* barium zinc silicide BaZn2Si2 in No. 139: DFT-r2SCAN max. phonon frequency 373 cm⁻¹, average phonon frequency 169 cm⁻¹, Debye temperature θ_D from the average phonon frequency 324 K, largest gap in the vibrational density of states (VDOS) 64 cm⁻¹, E_ZPE 31.4 meV atom⁻¹, specific heat c_v at 298 K 0.360 J/g·K
* lithium erbium tungsten oxide LiErW2O8 in No. 13: DFT-r2SCAN max. phonon frequency 936 cm⁻¹, maximum ω_LO(Γ) 936 cm⁻¹, average phonon frequency 383 cm⁻¹, Debye temperature θ_D from the average phonon frequency 735 K, largest gap in the vibrational density of states (VDOS) 17 cm⁻¹, E_ZPE 71.3 meV atom⁻¹
* FeB-type YNi in Pnma: DFT-r2SCAN max. phonon frequency 194 cm⁻¹, average phonon frequency 128 cm⁻¹, Debye temperature θ_D from the average phonon frequency 246 K, largest gap in the vibrational density of states (VDOS) 0 cm⁻¹, E_ZPE 23.8 meV atom⁻¹, specific heat c_v at 298 K 0.327 J/g·K
* In2SeS2 in No. 109: r²SCAN+rVV10 max. phonon frequency 354 cm⁻¹, average phonon frequency 175 cm⁻¹, Debye temperature θ_D from the average phonon frequency 335 K, largest gap in the vibrational density of states (VDOS) 44 cm⁻¹, E_ZPE 32.5 meV atom⁻¹, specific heat c_v at 298 K 0.309 J/g·K
* magnesium vanadium nitride Mg2VN3 in No. 36: DFT-r2SCAN max. phonon frequency 928 cm⁻¹, maximum ω_LO(Γ) 928 cm⁻¹, average phonon frequency 436 cm⁻¹, Debye temperature θ_D from the average phonon frequency 837 K, largest gap in the vibrational density of states (VDOS) 18 cm⁻¹, E_ZPE 81.2 meV atom⁻¹
* La3Cu3Sb4 in I-43d: DFT-r2SCAN max. phonon frequency 171 cm⁻¹, maximum ω_LO(Γ) 170 cm⁻¹, average phonon frequency 117 cm⁻¹, Debye temperature θ_D from the average phonon frequency 225 K, largest gap in the vibrational density of states (VDOS) 0 cm⁻¹, E_ZPE 21.8 meV atom⁻¹
* ordered Ag2Te0.5S2.5 in No. 87: DFT-r2SCAN max. phonon frequency 256 cm⁻¹, average phonon frequency 134 cm⁻¹, Debye temperature θ_D from the average phonon frequency 257 K, largest gap in the vibrational density of states (VDOS) 0 cm⁻¹, E_ZPE 24.9 meV atom⁻¹, specific heat c_v at 298 K 0.332 J/g·K
* Ca5CoO6 in C2/m: r²SCAN+U max. phonon frequency 561 cm⁻¹, maximum ω_LO(Γ) 561 cm⁻¹, average phonon frequency 291 cm⁻¹, Debye temperature θ_D from the average phonon frequency 559 K, largest gap in the vibrational density of states (VDOS) 0 cm⁻¹, E_ZPE 54.2 meV atom⁻¹
* sodium erbium sulfide NaErS2 in No. 166: DFT-r2SCAN max. phonon frequency 314 cm⁻¹, maximum ω_LO(Γ) 314 cm⁻¹, average phonon frequency 181 cm⁻¹, Debye temperature θ_D from the average phonon frequency 348 K, largest gap in the vibrational density of states (VDOS) 0 cm⁻¹, E_ZPE 33.7 meV atom⁻¹
* Rb2Hg3Se4 in Ibam: r²SCAN+rVV10 max. phonon frequency 246 cm⁻¹, maximum ω_LO(Γ) 246 cm⁻¹, average phonon frequency 90 cm⁻¹, Debye temperature θ_D from the average phonon frequency 173 K, largest gap in the vibrational density of states (VDOS) 37 cm⁻¹, E_ZPE 16.8 meV atom⁻¹
* BaInAlTe4 in P4/nbm: r²SCAN+rVV10 max. phonon frequency 329 cm⁻¹, maximum ω_LO(Γ) 329 cm⁻¹, average phonon frequency 121 cm⁻¹, Debye temperature θ_D from the average phonon frequency 233 K, largest gap in the vibrational density of states (VDOS) 86 cm⁻¹, E_ZPE 22.6 meV atom⁻¹
* strontium vanadium oxide Sr2V2O7 in No. 12: DFT-r2SCAN max. phonon frequency 965 cm⁻¹, maximum ω_LO(Γ) 965 cm⁻¹, average phonon frequency 364 cm⁻¹, Debye temperature θ_D from the average phonon frequency 698 K, largest gap in the vibrational density of states (VDOS) 258 cm⁻¹, E_ZPE 67.7 meV atom⁻¹
* T′-La2PdO4 in I4/mmm: DFT-r2SCAN (remark: has imaginary modes; may be too low, without LO-TO splitting) max. phonon frequency 643 cm⁻¹
* Bi2Ge2Te5 in No. 160: r²SCAN+rVV10 max. phonon frequency 183 cm⁻¹, average phonon frequency 93 cm⁻¹, Debye temperature θ_D from the average phonon frequency 179 K, largest gap in the vibrational density of states (VDOS) 0 cm⁻¹, E_ZPE 17.3 meV atom⁻¹, specific heat c_v at 298 K 0.183 J/g·K
* Tl4SiS4 in Cc: r²SCAN+rVV10 max. phonon frequency 523 cm⁻¹, maximum ω_LO(Γ) 523 cm⁻¹, average phonon frequency 155 cm⁻¹, Debye temperature θ_D from the average phonon frequency 298 K, largest gap in the vibrational density of states (VDOS) 126 cm⁻¹, E_ZPE 28.9 meV atom⁻¹
* Tl2BeF4 in Pnma: DFT-r2SCAN max. phonon frequency 864 cm⁻¹, maximum ω_LO(Γ) 864 cm⁻¹, average phonon frequency 252 cm⁻¹, Debye temperature θ_D from the average phonon frequency 484 K, largest gap in the vibrational density of states (VDOS) 217 cm⁻¹, E_ZPE 46.9 meV atom⁻¹